Simulation summary

[DFT-r2SCAN] (1 1 0)-oriented C1 Rh3 Sm1 surface (Pm-3m, no. 221): specific surface energy = 1.88 J/m^2